Calculated properties

DFT-r2SCAN run on ZnNi3O7 in R-3 finished: ρ = 5.32 g/cm^3, energy above the convex hull of competing phases = 27 meV atom⁻¹, atomization energy per atom = 4.24 eV atom⁻¹
DFT-r2SCAN run on TiNb4N10 in P4/mmm finished: ρ = 5.25 g/cm^3, energy above the convex hull of competing phases = 148 meV atom⁻¹, atomization energy per atom = 6.11 eV atom⁻¹, D(EF) = 0.35 per eV per atom
DFT-r2SCAN run on Y3N2Te in P63/mmc finished: ρ = 6.25 g/cm^3, energy above the convex hull of competing phases = 128 meV atom⁻¹, atomization energy per atom = 5.73 eV atom⁻¹, D(EF) = 0.23 per eV per atom
DFT-r2SCAN run on NaTlMg6S8 in Fm-3m finished: ρ = 3.52 g/cm^3, energy above the convex hull of competing phases = 47 meV atom⁻¹, atomization energy per atom = 3.69 eV atom⁻¹
r²SCAN+rVV10 run on ordered BeTe0.8Se0.2 in R3m finished: ρ = 4.94 g/cm^3, energy above the convex hull of competing phases = 28 meV atom⁻¹, atomization energy per atom = 3.74 eV atom⁻¹
r²SCAN+rVV10 run on In2GaAlSiTe4 in P1 finished: ρ = 5.09 g/cm^3, energy above the convex hull of competing phases = 35 meV atom⁻¹, atomization energy per atom = 3.34 eV atom⁻¹
DFT-r2SCAN run on FePdP in P-62m finished: ρ = 8.39 g/cm^3, energy above the convex hull of competing phases = 50 meV atom⁻¹, atomization energy per atom = 4.44 eV atom⁻¹, D(EF) = 0.47 per eV per atom
DFT-r2SCAN run on Tl2O in R-3m finished: ρ = 9.87 g/cm^3, atomization energy per atom = 3.00 eV atom⁻¹; vs experiment: Tl2O (rhombohedral, R-3m): density = 10.36 g/cm³
r²SCAN+rVV10 run on In4Al3Si3O12Br in P-43n finished: ρ = 3.63 g/cm^3, atomization energy per atom = 5.57 eV atom⁻¹
DFT-r2SCAN run on CuBSeS in Cc finished: ρ = 4.99 g/cm^3, energy above the convex hull of competing phases = 35 meV atom⁻¹, atomization energy per atom = 4.20 eV atom⁻¹
r²SCAN+rVV10 run on MgAl3SiP5 in C2221 finished: ρ = 2.33 g/cm^3, energy above the convex hull of competing phases = 16 meV atom⁻¹, atomization energy per atom = 4.19 eV atom⁻¹
DFT-r2SCAN run on MgTeO4 in Cmmm finished: ρ = 5.38 g/cm^3, energy above the convex hull of competing phases = 21 meV atom⁻¹, atomization energy per atom = 4.31 eV atom⁻¹
DFT-r2SCAN run on Pd3S in R32 finished: ρ = 8.51 g/cm^3, energy above the convex hull of competing phases = 194 meV atom⁻¹, atomization energy per atom = 3.89 eV atom⁻¹, D(EF) = 0.70 per eV per atom; vs experiment: Pd3S (orthorhombic high-temperature phase, Ama2): density = 9.58 g/cm³ (quenched, direct density measurement)
r²SCAN+rVV10 run on BaCa2P2 in P-3m1 finished: ρ = 3.04 g/cm^3, energy above the convex hull of competing phases = -37 meV atom⁻¹, atomization energy per atom = 4.11 eV atom⁻¹
DFT-r2SCAN run on Ta2VRe2 in P4/mmm finished: ρ = 16.73 g/cm^3, energy above the convex hull of competing phases = 20 meV atom⁻¹, atomization energy per atom = 7.48 eV atom⁻¹, D(EF) = 0.28 per eV per atom
DFT-r2SCAN run on Fe3Cr3W8N16 in P-3m1 finished: ρ = 11.14 g/cm^3, energy above the convex hull of competing phases = 23 meV atom⁻¹, atomization energy per atom = 6.03 eV atom⁻¹, D(EF) = 0.15 per eV per atom
DFT-r2SCAN run on Ca5Mg12Al12 in I-43m finished: ρ = 2.19 g/cm^3, energy above the convex hull of competing phases = 36 meV atom⁻¹, atomization energy per atom = 2.71 eV atom⁻¹, D(EF) = 0.34 per eV per atom
r²SCAN+rVV10 run on (OF2)(SF6) in P1 finished: ρ = 2.63 g/cm^3, atomization energy per atom = 2.68 eV atom⁻¹
DFT-r2SCAN run on LaScPd2Bi2 in R3m finished: ρ = 8.96 g/cm^3, energy above the convex hull of competing phases = 29 meV atom⁻¹, atomization energy per atom = 4.43 eV atom⁻¹
r²SCAN+rVV10 run on AlSiTe in R-3m finished: ρ = 3.73 g/cm^3, energy above the convex hull of competing phases = 0 meV atom⁻¹, atomization energy per atom = 3.98 eV atom⁻¹
DFT-r2SCAN run on ordered Sc0.5Al0.5N in Pna21 finished: ρ = 3.42 g/cm^3, energy above the convex hull of competing phases = 177 meV atom⁻¹, atomization energy per atom = 6.03 eV atom⁻¹
r²SCAN+rVV10 run on K2CuZnSb2 in P-6m2 finished: ρ = 4.21 g/cm^3, energy above the convex hull of competing phases = 81 meV atom⁻¹, atomization energy per atom = 2.57 eV atom⁻¹, D(EF) = 0.48 per eV per atom
DFT-r2SCAN run on TiNb2Ga in Ama2 finished: ρ = 7.46 g/cm^3, atomization energy per atom = 5.35 eV atom⁻¹, D(EF) = 1.182 per eV per atom
r²SCAN+rVV10 run on MgIn3AsSe4 in R3m finished: ρ = 4.64 g/cm^3, energy above the convex hull of competing phases = 40 meV atom⁻¹, atomization energy per atom = 3.38 eV atom⁻¹
DFT-r2SCAN run on GdLu3O6 in Pm finished: ρ = 9.74 g/cm^3, energy above the convex hull of competing phases = 34 meV atom⁻¹, atomization energy per atom = 7.20 eV atom⁻¹
DFT-r2SCAN run on ordered Na0.2Li0.8F in Cmc21 finished: ρ = 2.24 g/cm^3, energy above the convex hull of competing phases = 54 meV atom⁻¹, atomization energy per atom = 4.25 eV atom⁻¹
DFT-r2SCAN run on ZnBe4Te5 in I-4m2 finished: ρ = 5.16 g/cm^3, energy above the convex hull of competing phases = 13 meV atom⁻¹, atomization energy per atom = 3.27 eV atom⁻¹
DFT-r2SCAN run on WRe3Ir in Amm2, nonmagnetic calculation finished: ρ = 20.99 g/cm^3, atomization energy per atom = 7.61 eV atom⁻¹, D(EF) = 0.669 per eV per atom
r²SCAN+rVV10 run on Sr3PbS4 in Pm-3m finished: ρ = 4.61 g/cm^3, energy above the convex hull of competing phases = -2 meV atom⁻¹, atomization energy per atom = 4.70 eV atom⁻¹
DFT-r2SCAN run on BaMg2Si2O7 in Cmcm finished: ρ = 3.49 g/cm^3, energy above the convex hull of competing phases = 11 meV atom⁻¹, atomization energy per atom = 6.03 eV atom⁻¹
DFT-r2SCAN run on Sc3C4 in P4/mnc finished: ρ = 3.59 g/cm^3, energy above the convex hull of competing phases = -8 meV atom⁻¹, atomization energy per atom = 6.63 eV atom⁻¹, D(EF) = 0.19 per eV per atom
r²SCAN+rVV10 run on Ca3Sc2S5 in R-3m finished: ρ = 3.03 g/cm^3, energy above the convex hull of competing phases = 43 meV atom⁻¹, atomization energy per atom = 5.35 eV atom⁻¹, D(EF) = 0.33 per eV per atom